Computed values

Within r2SCAN, Ti$_{12}$CO$_3$N$_2$ (space group Cmm2) (at 2.5 GPa) is found to have a density of states within about 0.4 eV of the Fermi energy of 0.508 states/eV per atom. Within r²SCAN-L, YHfZr$_6$Cu$_4$ (space group I4mm) is found to have a density of states within about 0.4 eV of the Fermi energy of 0.720 states/eV per atom. Within HISS+SOC, ScNi3Ga2 (space group P63/mmc) (-3% uniaxial strain along [0001], other dimensions held) is found to have a density of states within about 0.4 eV of the Fermi energy of 0.299 states/eV per atom. BaSrIr$_2$Rh$_4$In$_8$ (space group P2/m) was studied in r2SCAN, where its density of states within about 0.4 eV of the Fermi energy equals 0.506 states/eV per atom.